DFT results

crystal; space group; system; functional; remark; result
Si; -; complex of a substitutional Ge atom and the F interstitial, net spin 1 μB at charge 0 and 0 μB at charge -1, in a metastable form at charge 0; DD-r²SCAN; "one charge is never the lowest (negative U); the pair isn't bound at some charges; such barriers missed their lab check, and real ones can be far lower"; classical capture barrier from the configuration-coordinate curves (electron capture at charge 0) 1.49 eV
AlN; -; Al-site C, net spin 1 μB at charge 0 and 0 μB at charge -1; HSE06; "from an extrapolated curve; such barriers missed their lab check, and real ones can be far lower"; classical capture barrier from the configuration-coordinate curves (hole capture at charge -1) 1.07 eV
zinc-blende ZnS; F-43m; P on S's site, net spin 0 μB at charge +3 and 1 μB at charge +2; r2SCAN; "it has rearranged away from the named sites; one charge is never the lowest (negative U); one vibration describes it poorly; one charge would lose its carrier to a band; such barriers missed their lab check, and real ones can be far lower"; classical capture barrier from the configuration-coordinate curves (hole capture at charge +2) 0.98 eV
α-quartz SiO₂; P3₂21; complex of Si-site P and the H interstitial, net spin 1 μB at charge -1 and 0 μB at charge -2, in a metastable form at charge -1; HSE06; "one charge is never the lowest (negative U); the pair isn't bound at some charges; such barriers missed their lab check, and real ones can be far lower"; "classical capture barrier from the configuration-coordinate curves (electron capture at charge -1) 0.22 eV; Marcus capture barrier (electron capture at charge -1) 0.25 eV; Marcus capture barrier (hole capture at charge -2) 1.49 eV"
InGaZnO₄; P2/m; complex of Ga-site Si and a missing In atom, with its cations ordered, on the In site with 6 O neighbours at a mean 2.19 Å, net spin 2 μB at charge 0 and 1 μB at charge -1; HSE06; "one charge is never the lowest (negative U); the same atoms are lower as another defect; the carrier changes its orbital on the way; from an extrapolated curve; such barriers missed their lab check, and real ones can be far lower"; "classical capture barrier from the configuration-coordinate curves (electron capture at charge 0) 0.12 eV; Marcus capture barrier (electron capture at charge 0) 0.18 eV; classical capture barrier from the configuration-coordinate curves (hole capture at charge -1) 0.00 eV; Marcus capture barrier (hole capture at charge -1) 0.00 eV"
HfO₂; Pca2₁; Hf-site La, net spin 3 μB at charge +2 and 2 μB at charge +1; r2SCAN; "the same atoms are lower as another defect; the spin is unsure; one charge would lose its carrier to a band; from an extrapolated curve; such barriers missed their lab check, and real ones can be far lower"; "classical capture barrier from the configuration-coordinate curves (hole capture at charge +1) 0.31 eV; Marcus capture barrier (hole capture at charge +1) 0.31 eV"
anatase (TiO₂); -; Ti-site Zn, net spin 1 μB at charge -1 and 0 μB at charge -2; r2SCAN; "one charge is never the lowest (negative U); such barriers missed their lab check, and real ones can be far lower"; classical capture barrier from the configuration-coordinate curves (electron capture at charge -1) 0.19 eV
HfZrO₄; Pc; complex of O-site C and the H interstitial, on the O site with 2 Hf + 1 Zr neighbours at a mean 2.11 Å, net spin 1 μB at charge +2 and 0 μB at charge +1, in a metastable form at charge +1; HISS; "it has rearranged away from the named sites; one charge is never the lowest (negative U); the host also self-traps holes; such barriers missed their lab check, and real ones can be far lower"; "classical capture barrier from the configuration-coordinate curves (hole capture at charge +1) 0.74 eV; Marcus capture barrier (hole capture at charge +1) 0.68 eV"